DFT results

## MgO (space group Fm-3m, #225), pair made of Al replacing Mg and interstitial H, charge +1, spin 1/2, about Cs symmetry, nucleus: Mg with 1 H at 1.84 Å and 6 O at 2.03 to 2.43 Å, 1.84 Å from the atom with the most spin
r2SCAN on HSE06 geometries results
remark: this charge is never the stable one
magnesium-25 quadrupole coupling constant eQV_zz/h: 3.88 MHz
spin density integrated over the atom's Voronoi cell: 0.003 electrons

## corundum (Al2O3), pair made of Mg replacing Al and Zn replacing Al, charge +1, spin 3/2, about C1 symmetry, nucleus: Mg with 6 O at 1.93 to 2.33 Å, part of the defect, 2.33 Å from the atom with the most spin
PBEsol on HSE06 geometries results
magnesium-25 quadrupole coupling constant eQV_zz/h: 10.1 MHz
spin density integrated over the atom's Voronoi cell: 0.005 electrons